Computed values

| Formula | Symmetry | Method | DOS within ~0.4 eV of E_F [states/eV per atom] |
|---|---|---|---|
| B19 TiPt | Pmma | DFT-r2SCAN | 0.893 |